SiO2 (amorphous, surface OH: 4.1 nm⁻²), band of the Si-O stretch of OH bonded to Si (mixed with the bend of OH bonded to Si; motion of the slab's own bonds; the higher in wavenumber of 2 such; one mode per cell) at the reacting site after the step O-H* + O-HfCl3* → (O)2HfCl2* + HCl (earlier: HfCl4 binds at O-H and loses Cl as HCl), 1.5 nm² cell
functional: r2SCAN+rVV10
remark: such values missed their lab check in r2SCAN+rVV10; one small patch, and a learned potential made the glass; the product may have lower forms
harmonic wavenumber: 1024 cm-1